When MoF$_6$* → MoF$_5$* + F* on Mo(110) already carrying 14.3 × 10¹⁴ Zn adatoms/cm² (surface cell area 1.12 nm²) is calculated with RPBE//rev-vdW-DF2 (remark: DFT didn't follow the whole path; the clean surface's value is doubtful; it binds differently on the clean surface), the energy of the transition state less that on the clean surface, both relative to the gas is 1.41 eV.